Simulation summary

optB86b-vdW on r2SCAN geometries gives diffusion of interstitial In in orthorhombic NiSi (Pnma, orthorhombic) (axes b < a < c) (remark: not checked against measurements) a migration barrier (along [010]) of 1.74 eV, a migration barrier (in all three dimensions) of 2.26 eV and a solution energy at the highest saddle (against bulk In) of 5.52 eV.